DFT results

r2SCAN ΔSCF gives an In atom (neighbours O at 2.12, 2.17, 2.18, 2.21 and 2.39 Å; H at 1.82 Å; nearest metal Ga at 3.15 Å; 1.82 Å from the defect) at an O vacancy with one H 2.6 Å away (charge -1; as H on metal; the missing O was bonded to 3 In; the metals nearest to the vacant site are In at 1.9 Å, In at 2.2 Å, In at 2.3 Å, In at 2.9 Å and Zn at 3.2 Å) in amorphous mixed oxide of indium, gallium and zinc in the atomic proportions 10:1:1 (remark: not checked against measurements; a learned potential made the glass; it may ionize in a larger cell; metals trap two of the electrons, and in HSE06 such forms are almost never as stable as charge +1; without the cell's charged background, about 0.2 eV higher per unit of positive charge) an indium 3d core-level binding energy minus its mean value in the film without defects of -0.35 eV.
r2SCAN ΔSCF gives an In atom (neighbours O at 2.07, 2.08, 2.35 and 2.41 Å; H at 1.81 Å; nearest metal In at 3.22 Å; 1.81 Å from the defect) at an O vacancy with one H 2.8 Å away (charge -1; as H on metal; the missing O was bonded to 2 In and 1 Zn; the metals nearest to the vacant site are In at 1.8 Å, Zn at 1.9 Å, In at 2.5 Å, Zn at 2.7 Å and In at 3.6 Å) in indium zinc oxide (amorphous, 5 In per 1 Zn) (remark: not checked against measurements; a learned potential made the glass; it may ionize in a larger cell; metals trap two of the electrons, and in HSE06 such forms are almost never as stable as charge +1; without the cell's charged background, about 0.2 eV higher per unit of positive charge) an indium 3d core-level binding energy minus its mean value in the film without defects of 0.06 eV.